Q: What does DFT-PBEsol give for the Va_Sc⁰ defect (site 1 of 2) in LaYSc2O6 [R3, #146] (30 atoms/cell)?
A: The M_tot per cell is 2.999 μ_B and the largest on-site spin moment is 0.457 μ_B.

Q: What does DFT-r2SCAN give for the H_i⁰ defect in Cs2MnTe2 [C2/c, #15] (30 atoms/cell)?
A: The M_tot per cell is 1 μ_B and the largest on-site spin moment is 4.348 μ_B.